Simulation summary

Calculations on an O atom (bonded to 1 In, 1 Ga and 1 Zn; 3.04 Å from the defect) at interstitial H (charge -1; as H on metal; nearest metals In at 1.8 Å, Zn at 1.9 Å, Zn at 2.1 Å, Zn at 2.3 Å and In at 3.2 Å) in amorphous InGaZnO4 (cooled at 3 K/ps) with DFT (r2SCAN) (remark: not checked against measurements; a learned potential made the glass; usually not the lowest form at this charge; includes a lasting rearrangement of the glass; without the cell's charged background, about 0.2 eV higher per unit of positive charge; with the core hole its sign may differ) yield an O 1s BE shift (initial state only) vs. mean O BE of the defect-free film of -0.64 eV and an initial-state oxygen 1s core-electron binding energy minus that of the same atom without the defect of -0.35 eV.